{"compound": "amorphous Al2O3 film surface with an areal OH density of 7.2/nm²", "system": "reaction Hf(NEtMe)4 → HfC12H32N4(H)* (in which the surface's O-H bond parts, with what it took from the surface in brackets; Hf(NEtMe)4 = tetrakis(ethylmethylamido)hafnium), 2.22 nm² slab cell, gas phase at 10 Pa", "method": "transition-state theory on ωB97M-V//r²SCAN+rVV10", "remark": "r2SCAN+rVV10 missed its lab check on sticking probabilities; includes a surface proton's move; no saddle was found; one patch of a glass that a learned potential made; the product can fall back, so it assumes a further step that takes 1 s; the slab has a lower form", "log10(r_net / s⁻¹) per site at 150 °C, competing reactions neglected": 4.1, "log10(r_net / s⁻¹) per site at 250 °C, competing reactions neglected": 4.0, "log10(r_net / s⁻¹) per site at 350 °C, competing reactions neglected": 1.8, "log10(r_net / s⁻¹) per site at 450 °C, competing reactions neglected": -0.9}
{"compound": "amorphous RuO2 film on Ru(0001) bearing 3.8 OH/nm² (model of the native oxide on Ru)", "system": "reaction [C2H3O2]* + MoCl5 → Cl* + [C2H3O2]MoCl4* at a full inhibitor layer of acetic acid (bound by AcOH + OH* → C2H3O2* + H2O; 3.8 per nm²), less one molecule per cell,, 1.57 nm² slab cell, gas phase at 10 Pa", "method": "transition-state theory on optB88-vdW//r²SCAN+rVV10", "remark": "not checked against measurements; its electronic state is in doubt; one patch of a glass that a learned potential made; other bonds change too; the product can fall back, so it assumes a further step that takes 1 s; the reference layer relaxed to a lower form; with estimated vibrations", "log10(r_net / s⁻¹) per site at 250 °C, competing reactions neglected": 4.1, "log10(r_net / s⁻¹) per site at 400 °C, competing reactions neglected": 1.4, "log10(r_net / s⁻¹) per site at 550 °C, competing reactions neglected": -1.5}
{"compound": "bare Ru(0001)", "system": "reaction [C4H10O3P]H* + Ru(EtCp)2 → [C4H10O3P]Ru(EtCp)* + EtCpH (Ru(EtCp)2 = bis(ethylcyclopentadienyl)ruthenium) at a full inhibitor layer of butylphosphonic acid (bound by BuPO3H2 → PC4H10O3* + ½ H2; 5.7 per nm²), 1.57 nm² cell, gas at 10 Pa", "method": "transition-state theory on optB88-vdW//r²SCAN+rVV10", "remark": "not checked against measurements; from a constrained structure, not a true saddle; the final products' energy is unknown; the reference layer relaxed to a lower form; with estimated vibrations", "log10(r_net / s⁻¹) per site at 150 °C, competing reactions neglected": -78.2, "log10(r_net / s⁻¹) per site at 250 °C, competing reactions neglected": -63.6, "log10(r_net / s⁻¹) per site at 350 °C, competing reactions neglected": -53.6}
{"compound": "TiN (100), bare", "system": "reaction [C2H5O]* + Mo(PhEt)2 → [C2H5O]Mo(PhEt)* + PhEt (Mo(PhEt)2 = bis(ethylbenzene)molybdenum) at a full inhibitor layer of ethanol (bound by EtOH → C2H5O* + ½ H2; 6.7 per nm²), less one molecule per cell,, 1.78 nm² slab cell, gas phase at 10 Pa", "method": "transition-state theory on rev-vdW-DF2//r²SCAN+rVV10", "remark": "not checked against measurements; an unconfirmed saddle; the separated products may be too high; with estimated vibrations", "log10(r_net / s⁻¹) per site at 150 °C, competing reactions neglected": -24.6, "log10(r_net / s⁻¹) per site at 250 °C, competing reactions neglected": -20.3, "log10(r_net / s⁻¹) per site at 350 °C, competing reactions neglected": -17.3}